Cs2KMoBrF5 (space group I4mm), (001)-plane biaxial strain: +3% / GAM / largest local magnetic moment (spin contribution) 2.633 μ_B / E_strain 4.567 meV/atom / mean in-plane normal stress in the tension-positive convention 1.080 GPa
SrNiTeO6 (space group P312), (0001)-plane biaxial strain: +3.6% / PBEsol / cell volume per atom 13.6 Å3/atom
MoSnS2Te2 (space group C2) / PET-OMat-S (machine-learned potential) (remark: doubtful: the cell is unstable against strain in DFT) / incompressibility 7 GPa
Li2ClI (space group I-42d), (001)-plane biaxial strain: +1.5% / r2SCAN / cell volume per atom 26.4 Å3/atom
TaNi3 (space group Pm-3n) / LAK (remark: doubtful: it includes the strain energy of another functional's geometry) / formation energy per atom -0.13 eV per atom
Al3PAsSb (space group P3m1) / WC / hole effective mass (harmonic mean over directions) 0.244 m₀
Ti2W (space group I4/mmm), -1.5% biaxial strain in the (001) plane / EAM (force field) (remark: doubtful: it relaxed to a cell whose proportions differ from the given one's by over 8%) / lowest optical-branch frequency at the BZ center (negative for an imaginary mode) 175.7 cm⁻¹
YAuZnAl2 (space group I4mm) / PET-MAD-S 1.6 (machine-learned potential) (remark: without LO-TO splitting) / highest phonon wavenumber at q = 0 (without LO–TO splitting) 310 cm⁻¹